| Crystal | Symmetry | Theory | Bulk modulus [GPa] |
|---|---|---|---|
| CuAsSe | Pbcn | r²SCAN | 68 |